Simulation summary

| Crystal | Symmetry | Theory | Remark | Result |
|---|---|---|---|---|
| NaHoS₂(101̄4) deposited on Ge(100) | - | r²SCAN+rVV10 with HSE06 band edges | 4f levels left out | valence offset (film less substrate) -2.59 eV; conduction offset (film less substrate) -0.153 eV |
| rhombohedral Al₂O₃(0001) grown on InP(111)B | - | r²SCAN+rVV10 | - | work of separation 1.14 J/m²; shortest distance across 2.11 Å; interface dipole 0.273 eV |
| P63/mmc TaS2(0001) on I41/amd HfSiO4(100) | - | r²SCAN+rVV10 with HSE06 band edges | this method failed a lab check: a barrier's change between two metals on one substrate | electron barrier 4.45 eV; hole barrier 2.84 eV |
| KI(110) deposited on BaSnO₃(110) | - | r²SCAN+rVV10 with HSE06 band edges | - | valence offset (film less substrate) 1.47 eV; conduction offset (film less substrate) 3.60 eV |
| tetragonal ZrO₂(001) grown on SiO₂(001) (P4₁2₁2) | - | r²SCAN+rVV10 | - | shortest distance across 1.64 Å; interface dipole -1.55 eV |
| Co₄Rh₄Si | I4/mmm | DFT-r2SCAN | - | largest atomic moment 2.19 μB; magnetisation 1.12 T; size of the spin polarisation at Fermi level 59 %; lead of parallel spins over the best other order 69 meV per magnetic atom |
| Li(110) grown on ZrGe₂(021), lattice match 3 | - | r²SCAN+rVV10 | - | work of separation 1.80 J/m²; shortest distance across 2.47 Å; contact potential -1.49 eV |
| hexagonal C(0001) grown on TiC(100) | - | r²SCAN+rVV10 | - | work of separation 0.424 J/m²; shortest distance across 3.50 Å; contact potential -0.331 eV |
| (100)-oriented Mg₃Se₂S surface | Cmc2₁ | DFT-r2SCAN | - | ionization potential 6.67 eV |
| R-3m KHoS2(0001) on Pm-3m BaSnO3(100), fit 3 | - | r²SCAN+rVV10 with HSE06 band edges | 4f levels left out | valence offset (film less substrate) 2.09 eV; conduction offset (film less substrate) 2.69 eV |
| 4H SiC(101̄0) grown on AlGaN₂(010) [wurtzite (10-10)] | - | r²SCAN+rVV10 | - | work of separation 2.58 J/m²; shortest distance across 1.59 Å; interface dipole 0.701 eV |
| Au(001) on Ta2C(0001) (anti-CdI2 structure) | - | r²SCAN+rVV10 | - | work of separation 4.41 J/m²; work of adhesion (at most twice the metal's surface energy) 2.79 J/m²; contact angle 0 degrees; spacing 2.13 Å |
| Cmcm CaSO4(100) on C2/m CuNbO3(110) | - | r²SCAN+rVV10 with HSE06 band edges | - | valence offset (film less substrate) -2.15 eV; conduction offset (film less substrate) 3.83 eV |
| CaGe₂O₅(010) grown on BiOBr(001) | - | r²SCAN+rVV10 | - | work of separation 0.380 J/m²; shortest distance across 2.34 Å; interface dipole -0.669 eV |
| monolayer MoTe2 on Mg(0001) | - | r²SCAN+rVV10 with HSE06 band edges | this method failed a lab check: a barrier's change between two contacts, against spectra | electron barrier 0.474 eV; hole barrier 0.902 eV |
| β-(AlₓIn₁₋ₓ)₂O₃ (x = 0.75)/β-(InₓGa₁₋ₓ)₂O₃ (x = 0.125) heterostructure, coherently strained to (2̄01)-oriented β-Ga₂O₃ | - | a dielectric-dependent hybrid with spin–orbit coupling | this method failed a lab check: barrier for holes | hole barrier from the first layer into the second -0.200 eV |